Calculated properties

* antiperovskite Mn₃NNi(110), top layer 2 Mn, then MnNiN: r2SCAN work function 3.86 eV
* CCr₂LaSi₂(101) in P4/mmm, no. 123, top layer Si, then LaCr: r2SCAN work function 3.93 eV
* Ba-Ni-In compound BaNiIn in C2/m, no. 12, (001) facet, top layer Ba, then In: r2SCAN work function 2.26 eV
* gold tin arsenide AuSnAs in C2, no. 5, (100) facet, top layer As, then Sn: r2SCAN+rVV10 work function 4.95 eV
* L12-ordered AgCu₃(110), top layer CuAg, then 2 Cu: r2SCAN work function 4.34 eV
* La2CuAuAl6 in P4mm, (001) surface, ending in Au over 2 Al: r2SCAN work function 4.61 eV
* La-Co-In compound LaCoIn₅ in P4/mmm, no. 123, (100) facet, top layer LaCoIn₂, then 3 In: r2SCAN work function 3.58 eV
* Th6Mn23-type Fe₂₃Zr₆(110) in Fm-3m, no. 225, top layer 2 Fe, then 2 Zr: r2SCAN work function 4.01 eV
* GeNTa₃(100) in Cmcm, no. 63, top layer GeNTa3, then GeNTa3: r2SCAN work function 3.95 eV
* bismuth indium tantalum oxide BiInTaO₆ in P4₂nm, no. 102, (001) facet, top layer In, then 2 O: r2SCAN work function 4.71 eV
* tantalum nickel silicide Ta₃Ni₂Si in Fd-3m, no. 227, (111) facet, top layer half a plane of Ta, then 3 Ni: r2SCAN work function 4.11 eV
* ordered Sc₄.₅Al₁.₅N(10-11) in P-3m1, no. 164, top layer Sc₃Al₃, then Sc₆N₂: r2SCAN work function 3.29 eV
* 57R-SiC in R3m, (01-12) surface, ending in SiC (out of Si4C4) over half a plane of Si4C4, Si3C3 (out of Si4C4), Si2C2 (out of Si3C3) and Si4C4: r2SCAN work function 4.75 eV [experimental value: SiC (phase not stated): work function 3.5 eV (apparent (Richardson) work function, thermionic emission)]
* As₂C₂CrTi₃(0001) in P3m1, no. 156, top layer half a plane of As, then Ti: r2SCAN work function 5.66 eV
* La-Au-Bi compound La₃Au₃Bi₄ in I-43d, no. 220, (211) facet, top layer Au, then Bi: r2SCAN+rVV10 work function 4.36 eV
* niobium silicide Nb₃Si₂ in P4/mbm, no. 127, (110) facet, top layer Nb₂Si₂, then Si: r2SCAN work function 4.42 eV
* yttrium ruthenium telluride Y₇Ru₂Te₂ in Imm2, no. 44, (001) facet, top layer Te, then Y₂Te: r2SCAN work function 3.69 eV
* Au-In-Ga compound Au₂InGa₂ in P6₃/mmc, no. 194, (10-11) facet, top layer Ga, then InGa: r2SCAN work function 4.17 eV
* Y-Zn compound Y₆Zn₂₃ in Fm-3m, no. 225, (100) facet, top layer 4 Zn, then 4 Zn and Y: r2SCAN work function 4.15 eV
* yttrium indium germanide Y₁₁In₆Ge₄ in I4/mmm, no. 139, (101) facet, top layer 2 Y, then 2 In: r2SCAN work function 3.31 eV
* GeLa₂S(001) in I4₁/amd, no. 141, top layer GeLa2S, then GeLa2S: r2SCAN+rVV10 work function 3.30 eV
* barium iron nitride Ba₂Fe₂N₃ in Cmce, no. 64, (110) facet, top layer N, then Ba: r2SCAN work function 2.52 eV
* hafnium rhodium boride HfRh₃B in Pm-3m, no. 221, (110) facet, top layer HfRhB, then 2 Rh: r2SCAN work function 4.15 eV
* barium bismuth oxide Ba₁₀Bi₄O₃ in I4/mmm, no. 139, (101) facet, top layer half a plane of BaO, then Ba, BaO and Ba: r2SCAN+rVV10 work function 2.57 eV
* calcium hafnium sulfide CaHf₄S₈ in R-3m, no. 166, (01-12) facet, top layer 2 S, then 2 Hf: r2SCAN work function 4.60 eV
* Chevrel-phase HgMo₆S₈(11-20), top layer S, then MoS: r2SCAN work function 5.31 eV
* ZnMnScS4 in Imma, (101) surface, ending in half a plane of Sc over Zn: r2SCAN work function 4.26 eV
* Sc-Al compound ScAl₃ in P6₃/mmc, no. 194, (10-10) facet, top layer half a plane of Al, then Sc: r2SCAN work function 4.17 eV
* Ni3AuSi6 in R-3m, (10-11) surface, ending in Si over Au: r2SCAN work function 4.81 eV
* Y-Hf-Ru compound YHfRu₂ in P4/mmm, no. 123, (100) facet, top layer half a plane of Ru, then YHf: r2SCAN work function 3.76 eV
* tantalum molybdenum nitride TaMoN in P4/nmm, no. 129, (001) facet, top layer N, then Ta: r2SCAN work function 2.68 eV
* LaRuBN in P4/nmm, (001) surface, ending in N over La: r2SCAN work function 2.07 eV